Simulation summary

Task: estimate the r2SCAN result for Ru3 Si1 Y2 in P63/mmc, hexagonal.
Answer: electronic density of states at the Fermi level N(EF) 0.62 per eV per atom